Simulation summary

* tetragonal HfZrTi₂Fe₄Ir₄Ga₄ in I4̄2m: r2SCAN formation energy referenced to the P4̄m2 phases of HfTiFe₂Ir₂Ga₂ and ZrTiFe₂Ir₂Ga₂ 0.151 meV/atom